First-principles data

formula & symmetry & theory & remark & formation energy per atom [eV/atom] \\
\hline
GaGeO3 & P-31m & LDA & doubtful: it includes the strain energy of another functional's geometry & -1.93 \\
NbRuGe & P-6m2, #187 & r2SCAN+D3(BJ)+SOC & - & -0.44 \\